First-principles data

Cs2MgCrBr6 (C2/m) was studied in r2SCAN+U+rVV10, where its chromium site moment equals 3.58 μB.
Within r2SCAN, Y3Fe7Ni2 (R-3m) is found to have a nickel site moment of 0.67 μB.
Within r2SCAN, C15 HfZn<sub>2</sub> is found to have a hafnium site moment of 0.61 μB.
K<sub>2</sub>SrUTe<sub>4</sub> (P2/m) was studied in r2SCAN+rVV10, where its uranium site moment equals 2.17 μB.
Within r2SCAN, La<sub>6</sub>PuO<sub>12</sub> (R-3) is found to have a plutonium site moment of 2.09 μB.
Within r2SCAN+rVV10, Sr<sub>6</sub>AlSb<sub>2</sub> (P-62m) is found to have an aluminum site moment of -0.08 μB.
Fe<sub>2</sub>IrZn (P4/mmm) was studied in r2SCAN, where its iron site moment equals 3.05 μB, its iridium site moment equals 0.56 μB and its zinc site moment equals -0.05 μB.
Within r2SCAN, MnPdAs<sub>2</sub> (Pmn2<sub>1</sub>) is found to have a manganese site moment of 3.68 μB.
Within r2SCAN, Cs4RbZn3F12 (Im-3m) is found to have a zinc site moment of 0.11 μB.
Within r2SCAN, Na4Pa3NpN8 (R-3m) is found to have a neptunium site moment of 1.93 μB.
LaY<sub>5</sub>Al<sub>3</sub> (P-62m) was studied in r2SCAN, where its lanthanum site moment equals 0.20 μB.
MnScBr<sub>6</sub> (C2/m) was studied in r2SCAN+U+rVV10, where its manganese site moment equals 4.08 μB and its scandium site moment equals 0.03 μB.